Simulation summary

We ran HSE06 + one-dimensional multiphonon theory on aluminum incorporated on the silicon sublattice paired with a silicon-on-carbon antisite in 4H-SiC (on the quasi-cubic site of C and the quasi-cubic site of Si, net spin 0 μB at charge +1 and 1 μB at charge 0) (remark: such values missed their lab check badly, and real capture can be far faster) and found that its direct multiphonon-emission cross section for valence-band hole capture at 300 K, q = 0 is 2.4e-17 cm², its direct multiphonon-emission cross section for valence-band hole capture at 150 K, q = 0 is 2.8e-17 cm², its direct multiphonon-emission cross section for valence-band hole capture at 450 K, q = 0 is 2.4e-17 cm², its direct multiphonon rate coefficient for hole capture at T = 300 K into the defect with initial charge q = 0 is 2.2e-10 cm³/s and its activation energy of the hole capture cross section near 300 K for charge state 0 is 0.00 eV.
We ran HSE06 + one-dimensional multiphonon theory on platinum incorporated on the indium sublattice in indium phosphide InP (spin magnetic moments of 3 and 2 μB in charge states 0 and -1, respectively) (remark: the spin is unsure; from an extrapolated curve; such values missed their lab check badly, and real capture can be far faster) and found that its direct nonradiative multiphonon electron capture cross section at T = 300 K, initial charge state 0 is 9e-19 cm², its direct nonradiative multiphonon electron capture cross section at T = 150 K, initial charge state 0 is 5.2e-20 cm², its direct nonradiative multiphonon electron capture cross section at T = 450 K, initial charge state 0 is 4.9e-18 cm², its electron trapping coefficient at 300 K via direct multiphonon emission, trap charge state 0 prior to capture is 3.7e-11 cm³/s and its Eσ for electron capture near 300 K, initial charge state q = 0 is 0.11 eV.